First-principles data

Compound & Symmetry & System & Method & RPBE band gap [eV] \\
\hline
orthorhombic potassium gold oxide KAuO$_2$ & Immm, #71 & compare: structure & RPBE & 1.43 \\
monoclinic Mg$_2$Ru$_5$Sn$_3$ intermetallic & C2/m, #12 & compare: mixture & RPBE & 0.00 \\